Computed values

* the gas-phase dissociative electron attachment e⁻ + La(iPr-fmd)2 → La(iPr-fmd)⁻ + iPr-fmd, iPr-fmd: N,N'-diisopropylformamidinato: PBE0-D3(BJ)//ωB97X-D3(BJ) (remark: not checked against measurements) 0 K thermochemical threshold energy 4.32 eV
* dipolar dissociation (DD) channel e⁻ + AlH3(NH3) → H⁻ + [AlH2(NH3)]⁺ + e⁻ (gas phase): B2GP-PLYP-D3(BJ)//ωB97X-D3(BJ) (remark: not checked against measurements) 0 K thermochemical threshold energy 8.62 eV